amorphous S-Ge-In-Te (31 at.% Ge, 18 at.% In and 10 at.% Te, balance S) by r2SCAN meta-GGA (remark: a learned potential made the glass) => static dielectric constant 23.649
amorphous aluminum hafnium lanthanum scandium oxide (Al0.43Hf0.26La0.17Sc0.14O1.63) by r2SCAN meta-GGA (remark: a learned potential made the glass) => static dielectric constant 16.667
amorphous Si24.4Ca16.3O48.1N11.3 by r2SCAN meta-GGA (remark: a learned potential made the glass) => static dielectric constant 8.832
amorphous zinc indium aluminum oxide (Zn0.75In0.16Al0.09O1.125) by r2SCAN meta-GGA (remark: a learned potential made the glass) => static dielectric constant 13.020
amorphous Si20.8B12.9Zr5.5O38.3N22.5 by r2SCAN meta-GGA (remark: a learned potential made the glass) => static dielectric constant 6.731
amorphous tantalum niobium hafnium oxide (Ta0.58Nb0.28Hf0.14O2.43) by r2SCAN meta-GGA (remark: a learned potential made the glass) => static dielectric constant 18.917
amorphous Si-Sr-O (cation ratio Si:Sr = 84:16) by r2SCAN meta-GGA (remark: a learned potential made the glass) => static dielectric constant 5.723
amorphous Ga-Zn-O (cation ratio Ga:Zn = 95:5) by r2SCAN meta-GGA (remark: a learned potential made the glass) => static dielectric constant 11.508
amorphous Sn52In26Ga22 oxide by r2SCAN meta-GGA (remark: a learned potential made the glass) => static dielectric constant 14.191
amorphous tantalum titanium silicon oxide (Ta0.58Ti0.24Si0.18O2.29) by r2SCAN meta-GGA (remark: a learned potential made the glass) => static dielectric constant 17.011
amorphous titanium scandium tantalum aluminum oxide (Ti0.3Sc0.25Ta0.23Al0.22O1.88) by r2SCAN meta-GGA (remark: a learned potential made the glass) => static dielectric constant 19.611
amorphous tantalum germanium tellurium oxide (Ta0.71Ge0.05Te0.24O2.355) by r2SCAN meta-GGA (remark: a learned potential made the glass) => static dielectric constant 19.263